Computed values

An ultrathin sheet of monoclinic GeP [C2/m] (1-layer) was studied in DFT-LDA, where its average electron effective mass equals 0.25 m₀. Within PBEsol+D3(BJ), ordered Cd$_2$P$_3$I$_{0.5}$Cl$_{0.5}$ [C2] is found to have an average electron effective mass of 0.30 m₀. LiTaO3 [C2/m] was studied in DFT (PBE), where its average electron effective mass equals 1.28 m₀. Within r2SCAN meta-GGA, InAl3O6 [R3] is found to have an average electron effective mass of 0.39 m₀. ordered K$_2$Sn$_{0.75}$Si$_{0.25}$O$_3$ [Pm] was studied in DFT-LDA, where its average electron effective mass equals 0.45 m₀. Within DFT (PBEsol), AgLiCl$_2$ [Pmmn] is found to have an average electron effective mass of 0.38 m₀. ordered HfS$_{1.5}$Se$_{0.5}$ [Cm] was studied in DFT-LDA (remark: doubtful), where its average electron effective mass equals 0.50 m₀. PtSn$_2$S$_3$Se$_3$ [Cm] was studied in rVV10 (remark: doubtful), where its average electron effective mass equals 0.58 m₀.